First-principles data

We ran optB86b-vdW on r2SCAN geometries on Ta diffusion via vacancies in IrAl [No. 221] (on Ir's site, paired with a vacancy of Ir) (remark: the same calculation in r2SCAN missed its lab check; an upper bound) and found that its activation energy of diffusion at a fixed vacancy concentration is 4.43 eV. We ran r2SCAN on Al on the Mo site at the tetragonal MoSi2(110)/Ti(0001) coincidence interface (one solute atom per 0.71 nm², matched at 4:9 surface cells, rotated by 0.1°, Ti strained by 2.8% and 2.5%) (remark: this method missed its lab check; an idealized interface, with no sites tried inside the Ti; the conductor would break within itself first) and found that its Rice-Wang change in the work of separation per solute atom (negative if embrittling) (solute on the Ti fracture surface) is 0.50 eV and its change in the work of separation per area (solute on the Ti fracture surface) is 0.11 J/m². When Zr migration by the vacancy mechanism in Ti5Si3 [P63/mcm] (on Ti's site, paired with a vacancy of Ti) is calculated with PBEsol on r2SCAN geometries (remark: not checked against measurements; a structure wasn't relaxed in its final electronic state), the solute-vacancy binding energy (positive if they attract) is 0.02 eV. When the band of the bend of OH bonded to two Hf (the 3rd highest in wavenumber of 3 such; one mode per cell) at the reacting site before the step O-H* + HfCp2Cl2 → O-Hf(C5H5)2Cl* + HCl on hydroxylated m-HfO2(-111) (2.3 terminal OH and 2.3 μ-OH per nm²) (1.3 nm² cell) is calculated with PBEsol (remark: such values missed their lab check in r2SCAN+rVV10; other bonds also changed, which the equation doesn't show; less sure, as it couples to atoms that were held), the harmonic wavenumber is 543 cm-1. When BaTiO3 [No. 99] (tetragonal perovskite structure, in tension along [111], other stresses relaxed) is calculated with r2SCAN (remark: in r2SCAN the structure is unstable, or nearly so, even before it's strained), the volume change (at 1% tensile strain) is 0.8 %, the volume change (at 1.38% tensile strain) is 1.1 %, the volume change (at 1.75% tensile strain) is 1.4 %, the volume change (at 2.5% tensile strain) is 2.0 %, the volume change (at 5% tensile strain) is 4.2 % and the volume change (at 7.5% tensile strain) is 6.4 %. We ran HSE06 on substrate-free 1L 2H-MoS2 with one Ga adatom (remark: such sites, shapes and spins missed their lab check) and found that its net spin moment (charge +1) is 0.0 μB, its distance from the Ga atom to its nearest neighbour, S (charge +1) is 2.76 Å, its height of the Ga atom above the sheet's outer atomic plane (charge +1) is 2.05 Å, its Bader charge of the Ga atom (charge +1) is 0.76 e, its net spin moment (charge 0) is 1 μB and its distance from the Ga atom to its nearest neighbour, S (charge 0) is 2.70 Å. When oxygen interstitial near the interface between orthorhombic Hf0.5Zr0.5O2(100) and amorphous Al2O3 (0.6 Å into the orthorhombic Hf0.5Zr0.5O2 from interface 1, bonded to 1 Al + 1 Hf + 1 O + 1 Zr at charge +2, bonded to 1 Al + 1 Hf + 1 Zr at charge -2, Fermi level at the VBM of orthorhombic Hf0.5Zr0.5O2, against O2 molecules) is calculated with HISS (remark: one site in one model; the defect moves or rebonds away from this site; not checked against measurements), the formation energy (charge +2) is -2.45 eV, the formation energy (charge -1) is 4.55 eV and the formation energy (charge -2) is 7.22 eV. We ran LAK on r2SCAN geometries on a Ga atom (bonded to 5 O; 3.23 Å from the defect) at an O vacancy holding one H (charge +1; as H on metal; the missing O was bonded to 1 In, 1 Ga and 1 Zn; nearest metals Ga at 2.1 Å, Zn at 2.1 Å, In at 2.7 Å, Ga at 2.7 Å and Zn at 3.1 Å) in amorphous In-Ga-Zn-O (In:Ga:Zn = 1:4:1) (remark: such values missed their lab check; a learned potential made the glass) and found that its quadrupole coupling C_Q of ⁷¹Ga is 20.5 MHz. We ran PBEsol on r2SCAN+rVV10 geometries on a Pca2_1 HfO2 (100) slab in vacuum (6 cation layers) (polar axis c, 1×2 cell, bare, doped with 2 Lu for Hf and 1 O vacancy per 51 Å² cell, dopants in the second cation layer) (remark: not checked against measurements) and found that its solution energy (taking up bixbyite Lu2O3 and giving off monoclinic HfO2) is 0.395 eV per Lu and its change on doping in the vacuum-level step (face near the dopants minus far face) is -0.39 eV. We ran r2SCAN molecular dynamics on one impact of a neutral 25 eV Ar atom on Si(100)-(2×1), with one OH and one H on each dimer, and every OH on the same side of the row, after 3.4 exchanges per nm² of OH for Cl (incident along the normal, on a line that passes 1.39 Å from Cl 1.9 Å above the top and 1.74 Å from Si 0.1 Å below the top, slab at 0 K, depths below the host's highest atom, negative above it) (remark: one trajectory, not a mean) and found that its kinetic energy of the projectile (at 40.7 fs) is 15.93 eV, its kinetic energy of the projectile (at 89.3 fs) is 8.71 eV, its kinetic energy of the projectile (at 242.2 fs) is 1.24 eV, its kinetic energy of the projectile (at 384.9 fs) is 1.13 eV and its kinetic energy of the projectile (at 521.5 fs) is 1.71 eV. When the precursor complex for the gas-phase AlH(CH3)2 + SiHCl → AlH(SiHClCH3)(CH3) insertion (singlet) is calculated with PBE0-D3(BJ)//ωB97X-D3(BJ) (remark: not checked against measurements), the enthalpy at 298 K relative to the separated reactants is -175.0 kJ/mol. When a (111) superlattice composed of the perovskites BaTiO3 and BaSnO3 (2 and 2 cation planes in turn, stress-free, space group R-3m, pseudocubic axes a ≤ b ≤ c, single domain at 0 K and fixed strain) is calculated with PBEsol (remark: the same calculation in r2SCAN+rVV10 missed its lab check), the lowest principal static permittivity is 44.6, the middle principal static permittivity is 810 and the highest principal static permittivity is 810. When a Zn atom (bonded to 5 O; to 6 O without the defect; 3.83 Å from the defect) at an O vacancy holding one H (charge +1; as H on metal; the missing O was bonded to 2 Ga and 2 Zn; nearest metals Ga at 2.2 Å, Zn at 2.4 Å, Ga at 2.4 Å, Zn at 2.6 Å and Ga at 3.5 Å) in amorphous Ga-Zn-O with Ga:Zn = 2:1 is calculated with HSE06 on r2SCAN geometries (remark: such values missed their lab check; a learned potential made the glass), the quadrupole coupling C_Q of ⁶⁷Zn is 20.4 MHz. We ran HSE06 on a Si3≡Si• dangling bond near the HfO2/Si(001) interface (0.7 Å into the Si from interface 2, the lower (001) face of Si against HfO2, total charge 0, reaction: Si-H → H in one of that atom's back bonds) (remark: one path at one site in one model; this method missed its lab check) and found that its forward barrier is 1.29 eV. When a Pt interstitial defect in zircon-type ZrSiO4 is calculated with G0W0 from r2SCAN + r2SCAN relaxation energies (remark: a lower state may be missing; spin-orbit coupling matters here, and is left out; less sure for a partly filled d or f shell; a charge may not be stable; the host's gap may be too narrow; not converged with the cell's size; not checked against measurements), the transition level above valence band (+2/+1) is 3.04 eV and the transition level above valence band (+1/0) is 3.14 eV. We ran PBEsol on HSE06 geometries on S on O's site in beta-Ga2O3 [C2/m] (charge +1, spin 1/2, on the O site with 3 Ga at a mean 1.91 Å, about C1 symmetry, nucleus: Ga with 4 O at 1.82 to 1.87 Å, 2.98 Å from the atom with the most spin) (remark: this charge is never the stable one; the isotropic part lacks core polarization) and found that its isotropic ⁶⁹Ga hyperfine coupling a is -30.5 MHz and its axial ⁶⁹Ga hyperfine coupling b (A∥ = a + 2b) is -0.64 MHz. When the aqueous oxidation of the Si-Si bond of SiH2-Si on an edge of a ten-atom cage cut from silicon and capped with H, as on a (100) face (a cluster model of silicon) by H2O2 with NH3 (3 further explicit waters, etchant at 1 mol/L, its parts already together, multistep oxidation) is calculated with ωB97M-V/SMD//B3LYP-D4 (remark: this method missed its lab check), the gas-phase electronic part of the Gibbs energy barrier at 25 °C is 46.5 kJ/mol, the continuum solvation part of the Gibbs energy barrier at 25 °C is -30.1 kJ/mol, the zero-point part of the Gibbs energy barrier at 25 °C is 7.2 kJ/mol, the thermal enthalpy part of the Gibbs energy barrier at 25 °C is -0.2 kJ/mol and the entropic (-TΔS) part of the Gibbs energy barrier at 25 °C is 59.3 kJ/mol. When a near-interface Si dangling bond backed by three C, SiO2 on the polar faces of 4H-SiC, model 3 (0.6 Å into the 4H-SiC from interface 1, the Si face, (0001), of 4H-SiC against SiO2, total charge 0, reaction: Si-H → bare Si + H on a nearby anion) is calculated with RPBE + transition-state theory with a kT/h prefactor (remark: one path at one site in one model; the same calculation in HSE06 missed its lab check), the log10 of the zero-point-corrected forward rate per second (at 125 °C) is -24.7 and the log10 of the zero-point-corrected forward rate per second (at 400 °C) is -9.1. When HfSiO4/Si(001) interface with a nearby oxygen vacancy (7.1 Å into the amorphous HfSiO4 from interface 1, the upper (001) face of Si against HfSiO4, total charge 0, reaction: the O vacancy + H2 → 2 H on its cations) is calculated with r2SCAN + harmonic transition-state theory (remark: one path at one site in one model; only H's modes are counted; no tunnelling; not checked against measurements), the kinetic isotope effect on the forward rate, hydrogen over deuterium (at 125 °C) is 2.6, the kinetic isotope effect on the forward rate, hydrogen over deuterium (at 400 °C) is 2.2, the kinetic isotope effect on the reverse rate, hydrogen over deuterium (at 125 °C) is 1.8 and the kinetic isotope effect on the reverse rate, hydrogen over deuterium (at 400 °C) is 1.6. When the etch step (*Ge)GeH3 + H(g) → *Ge• + GeH4(g) (H• breaking the last Ge-Ge back bond) on Ge(111) covered by 1 ML H (one per top Ge atom) (1.25 nm² cell) is calculated with r2SCAN+rVV10 (remark: not checked against measurements), the reaction energy (from the separated reactants to the separated products) is -1.04 eV, the reaction energy (from the separated reactants to the adsorbed products, before desorption) is -1.21 eV and the desorption energy of the gaseous product is 0.17 eV. When gaseous P(SiH3)2 (name: bis(silyl)phosphorus) is calculated with G0W0@ωB97X-D3(BJ)//ωB97X-D3(BJ) (remark: not checked against measurements), the binding energy of occupied level 1 (counted from the highest, with levels of like energy grouped) is 9.4 eV, the binding energy of occupied level 2 (counted from the highest, with levels of like energy grouped) is 9.9 eV, the binding energy of occupied level 3 (counted from the highest, with levels of like energy grouped) is 10.3 eV, the binding energy of occupied level 4 (counted from the highest, with levels of like energy grouped) is 10.8 eV, the binding energy of occupied level 5 (counted from the highest, with levels of like energy grouped) is 11.0 eV and the binding energy of occupied level 6 (counted from the highest, with levels of like energy grouped) is 12.6 eV. When neutral loss of OAc on electron ionization of gaseous Sc(OAc)3 (products: Sc(OAc)2⁺ + OAc + 2 e⁻) is calculated with PBE0-D3(BJ)//ωB97X-D3(BJ) (remark: not checked against measurements), the thermochemical threshold energy at 0 K is 11.06 eV. When an O vacancy near the interface of HfO2 on GaAs(110) (0.0 Å into the GaAs from interface 1, the upper (110) face of GaAs against HfO2, total charge +1, reaction: H in the O vacancy → the vacancy + H on a nearby anion) is calculated with r2SCAN (remark: one path at one site in one model; not checked against measurements), the forward barrier is 1.52 eV, the reverse barrier is 0.56 eV and the reaction energy (final less initial state) is 0.96 eV. We ran PBEsol on r2SCAN geometries on Pt_i in amorphous InGaZnO4 (charge +2, mean over cells) (remark: not checked against measurements; a learned potential made the glass) and found that its barrier to migrate 10 Å from its lowest site is 3.09 eV. When CNH* on Al/Ru-terminated RuAl(110) is calculated with optB88-vdW//rev-vdW-DF2 (remark: the same calculation in rev-vdW-DF2 missed its lab check), the formation energy (against CH4(g), NH3(g) and H2(g)) is 1.31 eV. When gaseous CHFBrI (name: bromofluoroiodomethane) is calculated with G0W0@ωB97X-D3(BJ)//ωB97X-D3(BJ), the binding energy of occupied level 1 (counted from the highest, with levels of like energy grouped) is 10.1 eV, the binding energy of occupied level 2 (counted from the highest, with levels of like energy grouped) is 10.3 eV, the binding energy of occupied level 3 (counted from the highest, with levels of like energy grouped) is 11.1 eV, the binding energy of occupied level 4 (counted from the highest, with levels of like energy grouped) is 11.5 eV, the binding energy of occupied level 5 (counted from the highest, with levels of like energy grouped) is 12.9 eV and the binding energy of occupied level 6 (counted from the highest, with levels of like energy grouped) is 13.9 eV. We ran RPBE on rescaled r2SCAN geometries on S diffusing interstitially in RhSi [No. 62] (on the way S takes a site of Si and pushes that atom out) (remark: not checked against measurements) and found that its migration barrier for diffusion in three dimensions (without zero-point energy) is 1.23 eV and its migration barrier for diffusion in three dimensions (with zero-point energy from r2SCAN) is 1.19 eV. When a defect pair of Li on the Al site and Sc on the Al site in 2H-AlN (charge -1, spin 1/2, about Cs symmetry, nucleus: N with 3 Al at 1.82 to 1.85 Å and 1 Li at 1.95 Å, 3.21 Å from the atom with the most spin, mean of 2 alike) is calculated with r2SCAN on HSE06 geometries, the net spin on the atom (in its Voronoi cell) is 0.073 electrons. We ran LAK ΔSCF on r2SCAN geometries on the O atom (of those within 4 Å) whose 1s level changes most at interstitial H (charge -1) in amorphous In-Ga-Zn-O (In:Ga:Zn = 5:1:3) (remark: not checked against measurements; a learned potential made the glass; without the cell's charged background, about 0.2 eV higher per unit of positive charge; some sites include a lasting rearrangement of the glass; most sites probably have a lower form) and found that its core-level O 1s binding-energy shift (relative to its element's mean in the defect-free film, mean over the 3 sites where it's bonded to 1 In, 1 Ga and 2 Zn) is -0.02 eV. We ran r2SCAN on an In atom (bonded to 6 O; 3.72 Å from the defect) at an O vacancy (charge +2; the missing O was bonded to 1 In and 3 Zn; nearest metals Zn at 2.2 Å, In at 2.3 Å, Zn at 2.3 Å, Zn at 2.9 Å and Zn at 3.7 Å) in amorphous In-Ga-Zn-O (In:Ga:Zn = 5:1:6) (remark: such values missed their lab check, which had only other elements; a learned potential made the glass; includes a lasting rearrangement of the glass) and found that its quadrupole coupling C_Q of ¹¹⁵In is 195 MHz and its field-gradient asymmetry η is 0.68. When CO on Al/Co-terminated CoAl(110) with 11.0 preadsorbed O atoms/nm² (0.91 nm² cell) is calculated with rev-vdW-DF2 (remark: the surface itself rearranges; the layer rearranges into a higher form than its reference, and a lower one may exist), the shortest bond from adsorbate C to surface Co is 1.74 Å and the C-O bond length within the adsorbate is 1.16 Å. We ran r2SCAN molecular dynamics on a PKA on the B sublattice of BN (hexagonal BN structure, bonded to 3 N, 192-atom cell at 0 K, at r2SCAN+rVV10's lattice, kicked about 3° off [0001], 88° from pointing at a bonded neighbour, on a line that passes 0.2 Å from the N atom 3.2 Å ahead) (remark: not checked against measurements; from the kinematics of one head-on collision with a free atom) and found that its minimum H ion energy to give the threshold recoil (for any lasting damage) is 120 eV, its minimum He ion energy to give the threshold recoil (for any lasting damage) is 47.4 eV, its minimum B ion energy to give the threshold recoil (for any lasting damage) is 37.4 eV, its minimum F ion energy to give the threshold recoil (for any lasting damage) is 40.5 eV, its minimum Ar ion energy to give the threshold recoil (for any lasting damage) is 55.8 eV and its minimum As ion energy to give the threshold recoil (for any lasting damage) is 84.9 eV.